Formula  Space group  Case  Method  Remark  Hole effective mass (harmonic mean over directions) [m_e]
C6H11AuCl2S3  P212121  +1% [001] uniaxial strain  BEEF-vdW  -  5.035
CuHS  Aem2  -  PBEsol+D3(BJ)  -  0.510
PbZnS2O8  P-3  same cell size and shape as BaZnS2O8  r²SCAN  -  2.382
Cu2GaAlO4  P-3m1  +0.8% biaxial strain in the (0001) plane  PBEsol  doubtful: two programs disagree under PBEsol  3.900